1. ordered CuI0.75Cl0.25 (space group P-43m): PBEsol (remark: doubtful) long-wavelength refractive index (mean over directions) 2.554
2. scheelite-type ReNaO4: PBEsol long-wavelength refractive index (mean over directions) 1.934, birefringence (extraordinary less ordinary index) 0.028
3. zinc-blende CuCl: PBEsol (remark: doubtful) long-wavelength refractive index (mean over directions) 2.432; vs experimental value: refractive index 1.9245 (cubic, at 10000 nm, 298 K)
4. Cd2P3I (space group C2/c): PBE long-wavelength refractive index (mean over directions) 3.255